{"compound": "Al5NAs2Bi2", "space_group": "R3m", "system": "on the lattice of Al5NAs2Sb2", "method": "DFT (PBEsol)", "electronic density of states near the Fermi level (within about 0.2 eV) [states/eV per atom]": 0.212}
{"compound": "InGa3Al2As2Sb4", "space_group": "P1, No. 1", "system": "P1 ordering, 36% unlike pairs", "method": "DFT (PBEsol)", "volume per atom [Å³ per atom]": 28}